Simulation summary

| Compound | Symmetry | System | Functional | Remark | Result |
|---|---|---|---|---|---|
| the gas-phase protolysis TaHF4 + H2 → TaH2F3 + HF | - | - | ωB97X-D3(BJ) | - | reaction entropy at 298 K and 1 bar 23.0 J/(mol K); zero-point contribution to the reaction enthalpy 11.5 kJ/mol |
| reduced-density amorphous InGaZnO4 (ρ = 5.53 g cm⁻³) | - | Ga atom (neighbours O at 1.83, 1.88 and 1.94 Å; H at 1.56 Å; nearest metal Zn at 3.02 Å; 1.56 Å from the defect) at an O vacancy with one H 2.7 Å away (charge -1; as H on metal; the missing O was bonded to 1 Ga and 2 Zn; the metals nearest to the vacant site are Ga at 1.4 Å, Zn at 1.8 Å, Ga at 2.9 Å, Zn at 3.4 Å and Ga at 3.7 Å) | r2SCAN | such values missed their lab check; a learned potential made the glass; metals trap two of the electrons, and in HSE06 such forms are almost never as stable as charge +1 | quadrupole coupling C_Q of ⁷¹Ga 33.4 MHz; field-gradient asymmetry η 0.56 |
| rutile GeO2 | P42/mnm | Ga on Ge's site next to Si on Ge's site, charge 0, spin 1/2, about Cs symmetry, nucleus: Ge with 6 O at 1.87 to 1.92 Å, 4.27 Å from the atom with the most spin, mean of 2 alike | PBEsol on HSE06 geometries | - | quadrupole coupling eQVzz/h of ⁷³Ge 15.7 MHz; net spin on the atom (in its Voronoi cell) -0.001 electrons |
| HfF4(100) with a single extra HfF4 formula unit | - | reaction Hf* + 4 F* + 3 HI(g) → HfFI3(g) + 3 HF(g) at the added Hf atom (originally bonded to 6 F), 1.52 nm² surface cell | r2SCAN+rVV10 | this method missed its lab check on which materials etch | overall reaction energy per atom removed 3.09 eV |